Simulation summary

r2SCAN ΔSCF on r2SCAN+rVV10 geometries gives a surface Zn atom (bonded to 3 O, and to F of the adsorbate; 1.7 Å below the adsorbate-free surface's top heavy atom) beside reacted CF2 (split into CF (on Ga and O) and F (on Ga and Zn)) on bare a-InGaZnO₄ surface (adsorbate coverage of 0.86 per nm²) (remark: its lab check passed, but had no case like this; one small patch, and a learned potential made the glass; its calibration, in a metal, may not carry over; other products may be lower) a binding energy Eb of the zinc 2p3/2 level with respect to the vacuum level of the surface without adsorbates (calibrated to one measured line) of 1027.61 eV.